Simulation summary

BiAl₂SbO₈ (space group Cmmm), (1 0 0) face, film 9.6 angstroms in thickness by TASK → work function φ 6.96 eV
MgRb₂Cl₂Br₂ (space group I4/mmm), (1 0 0) face, film 5.0 angstroms in thickness by GGA-PBEsol → ionization potential (IP) 6.06 eV
La6SbTe3S2 (space group C2/m), P substituting for S, 1 in 6 by r²SCAN → cell parameter a 7.671 Å, length of lattice vector b 13.29 Å, lattice parameter c 7.866 Å, mean dopant–neighbour distance over the 6 closest atoms 2.980 Å, relative change in volume per atom 0.440 %
Cu₃Au₅ (space group P4/mmm), (1 1 0) face, film 8.0 angstroms in thickness by r²SCAN → surface energy 1.25 J/m^2
AlMo₂W (space group P4₂/mmc) by AM05 (remark: doubtful: it includes the strain energy of another functional's geometry) → formation enthalpy -0.18 eV per atom
BSiPN₄ (space group R3), V_N⁰ (3-fold site), periodic cell with 56 atoms by r²SCAN → calculated HOMO-LUMO energy gap ΔEHL 1.205 eV
NaSbS2, (001) film, about 11 Å thick by GW (G0W0 from r2SCAN) → calculated Eg^dir 1.460 eV
Cd₅S₃Te₂ (space group Imm2), (1 0 0) face, film 4.3 angstroms in thickness by r²SCAN → ionization potential (IP) 5.99 eV